With DFT (r2SCAN), we obtain for orthorhombic ordered In0.5Ga0.5As (Pna2_1) a density of 5.45 g/cm³, a ΔE vs. competing phases of 17 meV per atom and a cohesive energy Ec of 3.14 eV per atom.